Computed values

## loss of one H atom from adsorbed C2H6 to the Al/Co-terminated CoAl(110) surface, leaving C2H5* and H*
RPBE//rev-vdW-DF2 results
remark: the reactant is unbound in this method, so this means little
forward activation barrier from the adsorbed reactant: 0.89 eV

## α-quartz SiO2 (P3221), N on O's site next to interstitial H, charge -1, spin 1/2, about C1 symmetry, nucleus: Si with 4 O at 1.66 to 1.70 Å, 2.29 Å from the atom with the most spin
PBEsol on HSE06 geometries results
remark: this charge is never the stable one
Voronoi spin population of the atom: 0.229 electrons

## [Pd(H2O)4]²⁺(aq) + C3H4N2(aq) ⇌ [Pd(C3H4N2)(H2O)3]²⁺(aq) + H2O, ligand, in any protonation state: imidazole
r²SCAN-D4/SMD//B3LYP-D4 with no outer waters results
remark: the same calculation in ωB97M-V/SMD missed its lab check; the method's mean absolute error on like measurements is 8.8 log units
log10 K_assoc at T = 25 °C: 13.9

## amorphous InGaZnO4 quenched at 3 K/ps, O atom (bonded to 3 In at 2.12 to 2.23 Å), defect-free, quenched sample 2
r²SCAN with semicore states results
remark: such values missed their lab check; a learned potential made the glass
electric quadrupole coupling constant C_Q of the O-17 nucleus: 4.50 MHz

## the second intermediate in the aqueous cleavage of the Si-O bond of Si(NH2)(OH)2-OSiH3 (a cluster model of silicon oxynitride) by HF, 3 further explicit waters, etchant at 1 mol/L, associative path; at this point: adduct
B3LYP-D4/C-PCM results
distance between the central Si and the leaving O: 1.716 Å
interatomic distance between Si and F in the new bond: 1.716 Å
angle subtended at the central atom by the added group and the leaving group: 165 degrees

## beta-silicon nitride, complex of a hydrogen interstitial defect and phosphorus at the silicon position, in its lowest form at each charge
HSE results
remark: the pair may not be bound; not checked against measurements
formation energy change ΔE_form at the VBM for defect charge +2 and a -1.5% hydrostatic change in cell volume: -14 meV
formation energy change ΔE_form at the VBM for defect charge +2 and a +1.5% hydrostatic change in cell volume: 12 meV
E_form(ε_biax = -2%) − E_form(ε_biax = 0), (001) plane, q = +2, EF = EV: 34 meV
E_form(ε_biax = +2%) − E_form(ε_biax = 0), (001) plane, q = +2, EF = EV: -67 meV
E_form(ε = -1%) − E_form(ε = 0), uniaxial σ ∥ [100], q = +2, EF = EV, lowest-energy orientation: 2 meV
E_form(ε = +1%) − E_form(ε = 0), uniaxial σ ∥ [100], q = +2, EF = EV, lowest-energy orientation: -16 meV

## adsorbed Ru(CH2C(CH)CH2) on Ru(10-15)
rev-vdW-DF2 results
adsorbate net charge from Bader charge analysis: -0.47 e
Δφ on adsorption at 1.35 nm² per adsorbate: -0.28 eV
largest harmonic frequency of the adsorbed species: 3043 cm-1

## NiSi (Pnma), Au migration by the vacancy mechanism, on Si's site, paired with a vacancy of Si, axes b < a < c, rich limits set by the pure elements or spontaneous vacancies, ignoring other compounds
RPBE on r²SCAN geometries results
remark: the same calculation in r2SCAN missed its lab check; diffusion in real samples may be far faster
activation energy for diffusion including vacancy formation in the nickel-rich limit: 1.90 eV
activation energy for diffusion including vacancy formation in the silicon-rich limit: 2.83 eV

## amorphous indium gallium oxide with an atomic In:Ga ratio of 3:1, O atom (bonded to 3 In and 1 Ga; 3.06 Å from the defect) at an O vacancy (charge 0; the missing O was bonded to 3 In; nearest metals In at 1.8 Å, In at 2.2 Å, In at 2.3 Å, In at 2.8 Å and Ga at 3.8 Å)
r²SCAN results
remark: not checked against measurements; a learned potential made the glass; with the core hole its sign may differ
initial-state O 1s core-level shift (CLS) from the mean O binding energy in the defect-free film: 0.29 eV
O 1s BE shift (initial state only, same atom, defective minus pristine): 0.13 eV

## initially bare anatase TiO2(101), after replacing 2.6 O per nm² by 2 Br each, 1.16 nm² cell
rev-vdW-DF2//r²SCAN+rVV10 results
ΔE_vac vs. the unmodified surface (referenced to the potential deep in the slab): 0.69 eV

## the gas-phase dissociative electron attachment e⁻ + SnMe(NH2) → SnMe⁻ + NH2
ωB97M-V//ωB97X-D3(BJ) results
remark: not checked against measurements
thermochemical reaction threshold ΔE(0 K): 2.41 eV

## gas-phase proton-transfer reaction GaF3 + HCOOH → Ga(HCOO)F2 + HF
CCSD(T)//ωB97X-D3(BJ) results
remark: the same calculation in ωB97M-V missed its lab check on activation energies; the saddle lies below the separated products; its basis overbinds saddles with such heavy atoms, so the barrier is probably too low
activation enthalpy at 298 K relative to the separated reactants on the singlet surface: -67.1 kJ mol⁻¹

## gas-phase reaction InH2(iBu) → InH2 + iBu
r²SCAN-D4//PBE0-D3(BJ) results
remark: not checked against measurements
bond dissociation enthalpy (BDE) at 298 K: 227.6 kJ mol⁻¹

## gas-phase reaction Al(CH3CH(CH2)CH3)2(dmap) → Al(CH3NCH2CH(CH3)O)(CH3CH(CH2)CH3)2 + CH3, dmap: 1-dimethylamino-2-propoxide
PBE0-D3(BJ) results
remark: not checked against measurements
molar enthalpy of reaction at 298 K: 307.4 kJ mol⁻¹
reaction entropy ΔS at T = 298 K and p = 1 bar: 192 J/(mol K)

## e + RhOCl → O + RhCl+ + 2e (dissociative ionization, gas phase)
B2GP-PLYP-D3(BJ)//ωB97X-D3(BJ) results
remark: not checked against measurements
thermochemical reaction threshold ΔE(0 K): 13.09 eV

## a-SiC:H with 42 at.% H (modeled as Si40C44H60), one NO molecule, at one cell's lowest site, centred 2.39 Å from the nearest atom of the undisturbed glass, closest contact O to H 2.42 Å, at rest
r²SCAN+rVV10 results
remark: the glass is a bond-switching model; the search can miss sites where the gas takes an electron or reacts
maximum guest harmonic frequency in the frozen-host approximation: 1890 cm-1
guest harm. vib. freq. (2nd highest, glass fixed): 190 cm-1
3rd highest harmonic frequency of the guest (host atoms fixed): 160 cm-1
4th highest harmonic eigenfrequency of the guest with the glass immobilised: 140 cm-1
5th highest harmonic eigenfrequency of the guest with the glass immobilised: 80 cm-1
6th highest harmonic eigenfrequency of the guest with the glass immobilised: 60 cm-1